formula, method, "200 °C forward rate constant, log10(k/s⁻¹)", "300 °C forward rate constant, log10(k/s⁻¹)", "400 °C forward rate constant, log10(k/s⁻¹)", "log10 of the reverse rate constant in s⁻¹ at 300 °C, per site at unit coverages", "log10 γ at 300 °C, γ = reaction probability per gas-surface collision"
Al(N(CH3)2)2Cl* → Al(N(CH3)2)2* + Cl* on the Al-terminated θ-CuAl2(001) surface, harmonic transition-state theory on RPBE//rev-vdW-DF2, 8.9, 9.8, 10.5, 11.3, -0.1